Simulation summary

formula	symmetry	case	method	result
In3P2Sb	P-4m2, no. 115	-	PET-MAD-S 1.6+D3(BJ) (machine-learned potential)	elastic constant C44 35.31 GPa; Poisson's ratio (Hill average) 0.305; Vickers hardness (empirical estimate) 3.978 GPa; longitudinal speed of sound in a polycrystal 4.249 km/s; transverse speed of sound in a polycrystal 2.251 km/s; elastic Debye temperature 246.3 K
K2PdS2	Cmc21, no. 36	-	MS-B86bl	electron effective mass 0.83 m_e
CoIrGe2	Pmn21, no. 31	-	MS-PBEl	density of states within about 0.2 eV of the Fermi level 0.686 states/eV per atom
Cd4HgS4Se	R3m, no. 160	-	PET-OMat-S (machine-learned potential)	volume 27.0 Å³/atom
Pt3Au2	P-3m1, no. 164	+3% biaxial strain in the (11-20) plane	DFT (PBEsol)	density of states within about 0.2 eV of the Fermi level 0.952 states/eV per atom; energy relative to the unstrained cell 28.03 meV/atom; mean in-plane stress, positive in tension 9.473 GPa
Ru2Ti2CN	Pm, no. 6	-	r2SCAN meta-GGA	density of states within about 0.2 eV of the Fermi level 0.624 states/eV per atom; Drude plasma energy (mean over directions) 2.527 eV; resistivity times mean free path, ρλ (mean over directions) 18.27 10⁻¹⁶ Ω m²
V2CrFe	C2, no. 5	-	HSE06 hybrid DFT	theoretical band gap 0.00 eV
In4Al2As3Sb3	P3m1, no. 156	-	r2SCAN meta-GGA	lowest optical phonon at the zone centre (negative if imaginary) 26.29 cm⁻¹
TiRu3B	Pm-3m, no. 221	-	DFT (PBEsol)	volume 12.9 Å³/atom
Mg2Zn3S4Se	I-4m2, no. 119	-	PET-MAD-S 1.6 (machine-learned potential)	shear modulus (Hill average) 26.65 GPa; Young's modulus (Hill average) 70.32 GPa; elastic constant C11 110.5 GPa; elastic constant C12 29.40 GPa; elastic constant C13 53.77 GPa; elastic constant C33 89.50 GPa
Hf3ZrTi2N6	P4/mmm, no. 123	-	DFT-LDA	density of states within about 0.4 eV of the Fermi level 0.383 states/eV per atom
LuBiO3	R-3, no. 148	at 6 GPa	DFT (PBEsol)	lowest optical phonon at the zone centre (negative if imaginary) 111.7 cm⁻¹; mean electronic relative permittivity 5.851; long-wavelength refractive index (mean over directions) 2.419; birefringence (extraordinary less ordinary index) -0.022